* PbSb2O6-type calcium metaantimonate in No. 162: HSE06 calculated E_g (direct) 5.12 eV